- elementary step C2H4* → CH2CH* + H* on CH-covered Ru(0001) with 9.8 preadsorbed CH per nm², A = 1.02 nm²: r2SCAN+rVV10//rev-vdW-DF2 (remark: the same calculation in rev-vdW-DF2 missed its lab check on clean surfaces' barriers) activation energy from the adsorbed reactant 0.57 eV, activation barrier for the back reaction starting from separately adsorbed products 0.83 eV, coverage-induced shift of the transition-state energy from its clean-surface value, both relative to the gas phase 0.69 eV
- reaction MoO(acac)2* → MoO(acac)* + acac* on Mo(321), acac: acetylacetonate: rev-vdW-DF2 (remark: this method missed its lab check) activation energy from the adsorbed reactant 0.71 eV